Simulation summary

compound, case, theory, remark, electron affinity [eV]
calcium tin oxide CaSnO2, free-standing 2D crystal, HSE06@PBE, -, 1.82
ordered W0.5Mo0.5S2, "free-standing 2D crystal, +6% uniaxial strain in its plane, at right angles to a shortest lattice vector, other dimensions held", DFT (PBEsol), -, 4.47
Hf2ZrS4Se2, free-standing 2D crystal, DFT (PBEsol), -, 5.16
Sc2SeTe2, "free-standing 2D crystal, +3% uniaxial strain in its plane, at right angles to a shortest lattice vector", DFT (PBEsol), -, 4.71
ordered Sn0.5Ge0.5O, "free-standing 2D crystal, +1.2% uniaxial strain along a shortest lattice vector", HSEsol, -, 2.33
ordered SnSeTe0.25S0.75, "free-standing 2D crystal, on the lattice of Zr4Se4TeS3", DFT (PBEsol), -, 5.21
MgCl2, sheet, DFT (PBE), -, 2.28
ordered Cd0.75Zn0.25I2, free-standing 2D crystal, HSE06@PBE, -, 3.44
ordered WS1.5Se0.5, "free-standing 2D crystal, +1% uniaxial strain along a shortest lattice vector", PW91, doubtful, 3.61
tin selenide SnSe2, free-standing 2D crystal, HSEsol, -, 5.16
indium selenide InSe, "free-standing 2D crystal, -1.2% uniaxial strain in its plane, at right angles to a shortest lattice vector", DFT (PBE), -, 4.45
BiGaTe3, sheet, r2SCAN+D3(BJ), doubtful, 4.91
indium sulfide InS, free-standing 2D crystal, PBE0@PBE, -, 3.82
ordered Sb2S1.5Se1.5, "free-standing 2D crystal, +2% biaxial strain in its plane", DFT (PBE), doubtful, 4.75
MoSSe, free-standing 2D crystal, DFT (r2SCAN), -, 4.17
InSbSe2Te, sheet, DFT (PBEsol), doubtful, 5.03
ordered W0.75Mo0.25S2, "free-standing 2D crystal, -1% uniaxial strain in its plane, at right angles to a shortest lattice vector", DFT (PBE), -, 3.70
ZrSSe, free-standing 2D crystal, vdW-DF-C09, doubtful, 5.19
Sb2SeTe2, "free-standing 2D crystal, -0.5% biaxial strain in its plane", DFT (PBEsol), -, 4.26
CdSe, sheet, rSCAN, doubtful, 4.19
InSbSeTe2, free-standing 2D crystal, LAK, -, 4.72
tungsten telluride WTe2, free-standing 2D crystal, DFT (PBE), -, 3.62
KBiCl4, "sheet, on the lattice of AgBiCl4", DFT (LDA), -, 5.11
AsSbSTe2, free-standing 2D crystal, PBE+SOC, doubtful, 4.84
SnSb2Te4, "free-standing 2D crystal, +3% biaxial strain in its plane", HSE06@PBE, -, 4.57
ordered Hf0.5Zr0.5Se2, "free-standing 2D crystal, +1% biaxial strain in its plane", DFT (PBE), -, 5.04
ordered Hf0.75Ti0.25S2, free-standing 2D crystal, DFT (r2SCAN), -, 5.63
MoSeTe, free-standing 2D crystal, DFT (r2SCAN), doubtful, 4.76
ordered Hf0.5Zr0.5S2, "free-standing 2D crystal, -3% biaxial strain in its plane", PBE0@PBE, -, 4.61
cadmium chloride CdCl2, "free-standing 2D crystal, +3% uniaxial strain in its plane, at right angles to a shortest lattice vector, other dimensions held", hybrid DFT (HSE06), -, 3.64
aluminum nitride AlN, free-standing 2D crystal, DFT (r2SCAN), -, 2.08
lead oxide PbO, free-standing 2D crystal, hybrid DFT (HSE06), -, 1.79